DFT results

[GGA-PBE] Al₂RuLa₃O₉ [P4/mmm, No. 123]: theoretical density = 6.813 g/cm3, average distance from each atom to its closest neighbor = 2.076 angstrom, unit-cell edge length a = 3.880 angstrom, cell parameter along the c axis = 11.59 angstrom, mean distance between the ruthenium site and the 6 closest atoms = 1.974 angstrom
[rev-vdW-DF2] HfZrTiN3 [Imm2], +0.75% biaxial strain in the (001) plane: D(E) averaged from about 0.2 eV below to about 0.2 eV above E_F = 0.393 states/eV per atom, energy relative to the unstrained structure = 2.019 meV atom⁻¹, mean in-plane stress σ_∥ (positive = tensile) = 3.819 GPa
[GGA-PBEsol] Pb2SnTiO6 [Fm-3m], at 3 GPa: atomic volume = 12.6 Å³/atom
[PBE+U] Fe2P3O10 [P21/m]: atomic volume = 12.0 Å³/atom
[PBE+D3(BJ)] Cd3In [Immm], +1.6% uniaxial strain along [100], other dimensions held: D(E) averaged from about 0.2 eV below to about 0.2 eV above E_F = 0.358 states/eV per atom, average v_F = 11.54 10⁵ m/s, uniaxial stress (+ tensile, − compressive) = 1.174 GPa
[r²SCAN] Nb₂Hf₃CN₄ [R-3m, No. 166]: D(E) averaged from about 0.2 eV below to about 0.2 eV above E_F = 0.331 states/eV per atom
[optB88-vdW] MoWTe₄ [P-6m2, No. 187], +1.5% biaxial strain parallel to (0001) (remark: without LO-TO splitting): maximum zone-center phonon frequency (no LO-TO splitting) = 268 cm^-1
[SevenNet-l3i5 (machine-learned potential)] Sn₂GeSi₅ [Pm, No. 6], +3% biaxial strain parallel to (100): atomic volume = 25.1 Å³/atom
[TPSS] AuBr, sheet, +1.5% uniaxial strain in its plane, at right angles to a shortest lattice vector: energy relative to the unstrained structure = 0.175 meV atom⁻¹, uniaxial stress as force per unit width (positive for tension) = 0.096 N/m
[PET-MAD-S 1.6 (machine-learned potential)] Al₅V₂ [P4/mbm, No. 127]: atomic volume = 15.4 Å³/atom
[LDA] FeSrO₂ [P4/mmm, No. 123], spin-paired calculation (remark: doubtful): energy difference E − E(FM start) = 379.0 meV per Fe atom
[SevenNet-0+D3(BJ) (machine-learned potential)] Zn₃CdS₂Se₂ [P3m1, No. 156], +1.2% strain applied along the [1-100] axis: energy relative to the unstrained structure = 0.577 meV atom⁻¹, uniaxial stress (+ tensile, − compressive) = 0.686 GPa
[r2SCAN+rVV10] aluminium phosphide (AlP) [P-6m2, No. 187] (remark: doubtful: it relaxed to a cell whose proportions differ from the given one's by over 8%): C33 = 18.73 GPa, C44 = 11.71 GPa, isotropic Poisson ratio (VRH) = 0.312
[r²SCAN] BiMn₂SrO₆ [I4mm, No. 107], -3.6% strain applied along the [100] axis: atomic volume = 11.4 Å³/atom
[vdW-DF-cx] TiTaN₂ [P-6m2, No. 187]: D(E) averaged from about 0.2 eV below to about 0.2 eV above E_F = 0.652 states/eV per atom, average v_F = 2.523 10⁵ m/s
[GGA-PBE] CrTiCN [Pmmm], +4.5% shear strain between [010] and [001]: calculated energy band gap = 0.00 eV